First-principles data

compound  symmetry  system  observed  functional  remark  result
cubic LiPb<sub>2</sub>ReO<sub>6</sub>  Fm-3m, #225  -  -  r2SCAN  -  single-crystal elastic constant C44 57.41 GPa; ν<sub>H</sub> 0.326; polycrystalline longitudinal elastic wave velocity v<sub>l</sub> 4.181 km s⁻¹; polycrystalline transverse sound velocity 2.127 km s⁻¹; Debye temperature Θ<sub>D</sub> from the average sound velocity 306.4 K
orthorhombic IrNi<sub>2</sub>Cu  Pmmm, #47  -  -  PBE  -  volume per atom 12.2 Å3/atom
orthorhombic ScZrCo<sub>2</sub>In  Cmmm, #65  -  -  LDA  -  lattice parameter a 9.663 Å; unit-cell edge length b 9.947 Å; c-axis length 3.296 Å; density 7.734 g cm⁻³; mean NN distance 2.540 Å; smallest first-neighbour distance of cobalt 2.333 Å
tetragonal ZrSi<sub>5</sub>N<sub>8</sub>  I-4, #82  under uniaxial strain of -0.8% in the [100] direction  -  PET-OMAD-S (machine-learned potential)  -  volume per atom 10.5 Å3/atom
trigonal ordered Cd<sub>0.25</sub>Zn<sub>0.75</sub>S  P3m1, #156  [0001]–[11-20] shear strain: +2.25%  -  PBE  -  electron effective mass 0.16 m_0
trigonal InGa<sub>2</sub>NAs<sub>2</sub>  P3m1, #156  -  -  r2SCAN  without LO-TO splitting  highest Γ-point phonon frequency 523 1/cm
CuAl2-type CrSb<sub>2</sub>  -  non-spin-polarized  CrSb2 (loellingite, Pnnm): density 7.25 g/cm³ (80 K)  PBEsol  -  lattice parameter a 6.377 Å; c-axis length 5.521 Å; density 8.743 g cm⁻³; mean NN distance 2.762 Å
CoNb2O6  P42/mnm  -  -  PBE+U  -  magnetic moment 0.33 μ_B/atom